Ru7CoAl8 (space group Cmmm, #65); HISS; density of states within about 0.4 eV of the Fermi level: 0.491 states/eV per atom
stannite copper cadmium germanium selenide (space group I-42m, #121), point defect B_Ge, 1/8 substitution; r2SCAN meta-GGA; substitution energy: 0.80 eV
ordered Mg0.5Cd0.5S0.5Se0.5 (space group Pmc2_1, #26), (010) slab, t_film = 7.2 Å; mTASK; electron affinity: 2.76 eV
IrCo2Al4 (space group R-3m, #166), (0001) slab, t_film = 19.4 Å; r²SCAN+rVV10; surface energy: 2.13 J/m2